Simulation summary

transition-state theory on rev-vdW-DF2//r2SCAN+rVV10 gives the reaction C2H3O2* + H2 → AcOH + H* at a full inhibitor layer of acetic acid (bound by AcOH → C2H3O2* + ½ H2; 7.6 per nm²) on clean Ru(0001) (1.57 nm² cell, gas at 10 Pa) (remark: r2SCAN+rVV10 missed its lab check on layers' densities and losses; includes a rearrangement of the surface) an Arrhenius activation energy for reaction from the adsorbed state (250 °C) of 1.36 eV and a log10[k(250 °C)/s⁻¹] for the adsorbed precursor state reacting of -0.3.

transition-state theory on rev-vdW-DF2//r2SCAN+rVV10 gives the reaction N-H* + LaCp3 → N-La(C5H5)2* + CpH (LaCp3 = tris(cyclopentadienyl)lanthanum) on non-crystalline Si3N4 with 4.3 surface NH2 and 4.3 surface NH per square nanometer (1.16 nm² cell, gas at 10 Pa) (remark: this method missed its lab check on sticking probabilities; crowded by its periodic images; its edge-sharing tetrahedra may be unusually reactive; one patch of a glass that a learned potential made; the slab has a lower form) an Arrhenius activation energy for reaction from the adsorbed state (250 °C) of 0.82 eV, a log10[k(250 °C)/s⁻¹] for the adsorbed precursor state reacting of 5.5, a log10 of the rate constant of the reverse reaction in s⁻¹ at 250 °C of 10.3 and a log10 of the reaction probability per impingement at T = 250 °C of -0.9.

transition-state theory on rev-vdW-DF2//r2SCAN+rVV10 predicts that the reaction O-H* + Ru(tmm)(CO)3 → O-Ru(CO)3(tmm·H)* (Ru(tmm)(CO)3 = tricarbonyl(trimethylenemethane)ruthenium) at a full inhibitor layer of 2,2,6,6-tetramethyl-3,5-heptanedione (enol) (bound by Hthd + OH* → C11H19O2* + H2O; 1.4 per nm²), less one molecule per cell, on amorphous SiO2 with 4.1 OH per 100 Å² of surface (1.45 nm² cell, gas at 10 Pa) (remark: not checked against measurements; one patch of a glass that a learned potential made; the slab has a lower form; with estimated vibrations) has an Arrhenius activation energy for reaction from the adsorbed state (250 °C) of 0.95 eV, a log10[k(250 °C)/s⁻¹] for the adsorbed precursor state reacting of 2.9, a log10 of the rate constant of the reverse reaction in s⁻¹ at 250 °C of 2.9 and a lg(rf / s⁻¹) per site, reverse reaction excluded, T = 250 °C of -4.8.

transition-state theory on optB88-vdW//r2SCAN+rVV10 gives the reaction O-H* + RuCp2 → O-Ru(C5H5)* + CpH (RuCp2 = bis(cyclopentadienyl)ruthenium) on amorphous Al2O3 with 7.2 OH per 100 Å² of surface (1.11 nm² cell, gas at 10 Pa) (remark: r2SCAN+rVV10 missed its lab check on sticking probabilities; one patch of a glass that a learned potential made; the slab has a lower form) an Arrhenius activation energy for reaction from the adsorbed state (250 °C) of 1.94 eV, a log10[k(250 °C)/s⁻¹] for the adsorbed precursor state reacting of -6.9, a log10 of the rate constant of the reverse reaction in s⁻¹ at 250 °C of 7.7 and a log10 of the reaction probability per impingement at T = 250 °C of -14.5.

transition-state theory on optB88-vdW//r2SCAN+rVV10 predicts that the reaction EtOH → OEt* + H* (by O-H scission; EtOH = ethanol) on clean C54-TiSi2(001) (1.57 nm² cell, gas at 10 Pa) (remark: r2SCAN+rVV10 missed its lab check on sticking probabilities; the slab has a lower form) has an Arrhenius activation energy for reaction from the adsorbed state (250 °C) of 0.34 eV, a log10[k(250 °C)/s⁻¹] for the adsorbed precursor state reacting of 9.7 and a log10 of the reaction probability per impingement at T = 250 °C of 0.0.

transition-state theory on rev-vdW-DF2//r2SCAN+rVV10 gives the reaction [CH3S]* + HfCp(NMe2)3 → NMe2* + [CH3S]Hf(C5H5)(NMe2)2 (HfCp(NMe2)3 = (cyclopentadienyl)tris(dimethylamido)hafnium) at a full inhibitor layer of methanethiol (bound by MeSH + OH* → CH3S* + H2O; 3.3 per nm²) on amorphous HfO2 with 6.7 OH per nm² (1.19 nm² cell, gas at 10 Pa) (remark: not checked against measurements; from a constrained structure, not a true saddle; one patch of a glass that a learned potential made; the true top may be higher; with estimated vibrations) an Arrhenius activation energy for reaction from the adsorbed state (250 °C) of 0.56 eV, a log10[k(250 °C)/s⁻¹] for the adsorbed precursor state reacting of 2.7, a log10 of the rate constant of the reverse reaction in s⁻¹ at 250 °C of 8.9 and a log10 of the reaction probability per impingement at T = 250 °C of -9.0.

transition-state theory on r2SCAN+rVV10 predicts that the reaction HfCl4 → HfCl3* + Cl* at a full inhibitor layer of (dimethylamino)trimethylsilane (bound by SiMe3(NMe2) → SiC5H14N* + ½ H2; 2.0 per nm²), less one molecule per cell, on clean W(110) (1.48 nm² cell, gas at 10 Pa) (remark: not checked against measurements; with estimated vibrations) has an Arrhenius activation energy for reaction from the adsorbed state (250 °C) of 0.32 eV, a log10 of the pre-exponential factor for the reaction from the adsorbed state in s⁻¹ at 250 °C of 13.1, a log10[k(250 °C)/s⁻¹] for the adsorbed precursor state reacting of 10.0, a log10 of the rate constant of the reverse reaction in s⁻¹ at 250 °C of 11.9 and a lg(rf / s⁻¹) per site, reverse reaction excluded, T = 250 °C of 4.1.

transition-state theory on optB88-vdW//r2SCAN+rVV10 gives the reaction [CH3S]* + Ru(tmm)(CO)3 → [CH3S]Ru(tmm)(CO)2* + CO (Ru(tmm)(CO)3 = tricarbonyl(trimethylenemethane)ruthenium) at a full inhibitor layer of methanethiol (bound by MeSH → CH3S* + ½ H2; 6.1 per nm²), less one molecule per cell, on clean Cu(111) (1.48 nm² cell, gas at 10 Pa) (remark: not checked against measurements; an unconfirmed saddle; with estimated vibrations) an Arrhenius activation energy for reaction from the adsorbed state (250 °C) of 1.74 eV, a log10[k(250 °C)/s⁻¹] for the adsorbed precursor state reacting of -3.8, a log10 of the rate constant of the reverse reaction in s⁻¹ at 250 °C of 3.8 and a log10 of the reaction probability per impingement at T = 250 °C of -13.5.